Calculated properties

Within GGA-PBE, AlAs$_3$Ga$_5$P$_3$ in Pm, monoclinic ((010)-plane biaxial strain: +2.4%) is found to have a theoretical energy band gap of 0.5 eV.
KLaNb$_2$O$_6$ in P4/mmm, tetragonal ([001], [100] shear strain component = +5.4%) was studied in r2SCAN+SOC, where its theoretical energy band gap equals 0.0 eV.
Within HSE06+D3(BJ), C$_3$Si$_2$Sn in P3m1, trigonal is found to have a theoretical energy band gap of 1.5 eV.
ZrSiO4 in P2 was studied in HSE06@PBE, where its theoretical energy band gap equals 6.7 eV. As measured, ZrSiO4 (phase not stated) has a band gap of 6.5 eV.
Within LDA, In2Ga3Al3N8 in Pm is found to have a theoretical energy band gap of 1.1 eV.
Within HSE06, O$_6$PbSrTi$_2$ in I-42m, tetragonal (at the lattice parameters of SrCaTi$_2$O$_6$) is found to have a theoretical energy band gap of 3.0 eV. Experiment gives Pb0.5Sr0.5TiO3 (alloy) an optical gap of 3.55 eV (film).
Within GGA-PBEsol, K$_2$O$_6$WZr in P4/mmm, tetragonal ([110], [001] shear strain component = +1.5%) is found to have a theoretical energy band gap of 0.0 eV.
Within PBE+D3(BJ), ordered In$_{0.25}$Ga$_{0.75}$Se$_{0.5}$S$_{0.5}$ in P3m1, trigonal ((0001)-plane biaxial strain: -2.25%) is found to have a theoretical energy band gap of 1.4 eV.
γ-trisilicon tetranitride ((001) biaxial strain, ε$_∥$ = +1%, ε$_⊥$ = 0) was studied in HSE06@PBE, where its theoretical energy band gap equals 4.5 eV. Measurements on unstrained Si3N4 (c (cubic), Fd-3m) find a band gap of 4.8 eV.
Within HSE06@PBE, an atomically thin sheet of Sb$_2$Se$_2$Te (uniaxially strained in-plane by +1.5%, normal to a shortest lattice vector) is found to have a theoretical energy band gap of 1.1 eV.
AsBrCaMg in Pmm2, orthorhombic was studied in GGA-PBE (remark: doubtful: it relaxed to a cell whose proportions differ from the given one's by over 8%), where its theoretical energy band gap equals 1.0 eV.
zinc-blende Si$_{0.5}$Ge$_{0.5}$ was studied in GW (G0W0@PBE), where its theoretical energy band gap equals 1.0 eV. Measurements on Si0.5Ge0.5 (alloy, amorphous) find an optical gap of 1.45 eV (film, hydrogenated a-Si,Ge:H, about 50 at.% Ge, glow discharge, Tauc plot).
MoSeTe in R3m, rhombohedral ([1-100], [0001] shear strain component = +4.5%) was studied in r2SCAN+D3(BJ)-ATM, where its theoretical energy band gap equals 0.9 eV.
An atomically thin sheet of BiGe$_2$S$_5$Sb (biaxial in-plane strain ε = +1.5%) was studied in PW91, where its theoretical energy band gap equals 0.6 eV.
Within HSE06, ordered Hf$_{0.5}$Zr$_{0.5}$Se$_2$ in P-3m1, trigonal ((0001)-plane biaxial strain: +2%) is found to have a theoretical energy band gap of 0.8 eV.
Within HSE06@PBE, ordered In$_{0.5}$Al$_{0.5}$N in C2, monoclinic is found to have a theoretical energy band gap of 2.1 eV. As measured, In0.5Al0.5N (alloy, wurtzite, P63mc) has an optical gap of 2.56 eV (film, sputtered on sapphire, degenerate n-type 10^20-10^21 cm-3, Burstein-Moss shifted).